compound	space group	case	theory	remark	result	observed
SrPdRuGe$_2$	#119	(100)-oriented surface, thickness t = 6.3 Å	HSE	-	calculated band gap 0.0 eV	-
V$_2$MoAu	#123	neutral vanadium antisite on the Au site, 32-atom supercell	r2SCAN+D3(BJ)-ATM	-	density of states within about 0.4 eV of the Fermi level 1.014 states/eV per atom	-
FrICl2	R-3m	bromine incorporated on the iodine sublattice, 1 in every 8 substituted	HSE	-	calculated widest gap near the Fermi level 3.532 eV; calculated gap between filled and empty levels 3.532 eV	-
CdI2-type hafnium diselenide	-	Se-site S, 1 out of 18	SCAN+rVV10	-	calculated widest gap near the Fermi level 0.769 eV; calculated gap between filled and empty levels 0.769 eV	undoped HfSe2 (CdI2 type, P-3m1): band gap 1.13 eV (indirect, optical absorption)
ZrAuIn	P-62m	(10-10) surface, 18.7 Å film	r2SCAN+SOC	-	work function 4.0 eV	-
MgCu2SbS4	I-42m	neutral Cu vacancy, 32-atom cell	LDA	-	density of states within about 0.4 eV of the Fermi level 0.317 states/eV per atom	-
SrCaNI	#166	(11-20)-oriented surface, thickness t = 5.8 Å	PBEsol+D3(BJ)	-	ionization potential 2.5 eV	-
CsRb$_3$Li$_2$Sb$_2$	#6	-	PBE0	doubtful: it includes the strain energy of another functional's geometry	energy of mixing from Cs2LiSb and Rb2LiSb in the Cmcm structure 2.404 meV/atom	-
ordered Si$_{0.5}$Ge$_{0.25}$Sn$_{0.25}$	#10	(100)-oriented surface, 20.0 Å layer with hydrogen surface passivation	HISS+SOC	-	calculated band gap 0.8 eV	-
ZnIn4Ga5	P1	Tl substituting for Ga (site 2 of 5), 1 in 15	BEEF-vdW	-	density of states within about 0.4 eV of the Fermi level 0.395 states/eV per atom	-
silicon	#11	(010)-oriented surface, 3.8 Å layer with hydrogen surface passivation	GGA-PBEsol	-	surface energy relative to the bulk and H2 molecules 0.129 J/m²	-
B2 VRu	#221	(110)-oriented surface, thickness t = 6.3 Å	rVV10	-	density of states within about 0.2 eV of the Fermi level 1.057 states/eV per atom	-
Ba2Au3Si	Pmm2	Ag substituting for Au (next to 2 Si), 1 in 12	SCAN+rVV10	-	density of states within about 0.4 eV of the Fermi level 0.526 states/eV per atom	-
Nb$_4$FeP	#124	neutral P antisite on the Fe site, pure-element reservoirs, 24-atom supercell	AM05	doubtful: it includes the strain energy of another functional's geometry	formation energy -2.9 eV	-
BaGaSbF	#129	(100)-oriented surface, thickness t = 7.2 Å	GGA-PBEsol	-	surface energy 0.4 J/m²	-
ZrSi$_2$C$_3$	#25	neutral C monovacancy (site 4 of 4), 48-atom supercell	AM05	-	calculated gap between filled and empty levels 0.000 eV	-